First-principles data

[r²SCAN+rVV10] fluorinated MgO(111), with 13.1 F per nm², top Mg atom (originally bonded to 3 O and 3 F) carrying 2 Cl (the surface has 2 F fewer), 1.22 nm² surface cell (remark: a state may be metastable): Bader charge of the Mg atom = 1.74 e, total Bader charge of the ligands = -1.68 e, outward displacement of the Mg atom = 0.05 Å, length of the Mg atom's shortest bond to the surface = 1.97 Å, number of the Mg atom's remaining bonds to the surface = 4
[r2SCAN] cubic Al₃As₄In (space group No. 215), Mgᵢ center, ordered phase of the alloy (remark: the guest may have taken a host atom's site): Bader charge of the Mg atom (defect charge 0) = 1.58 e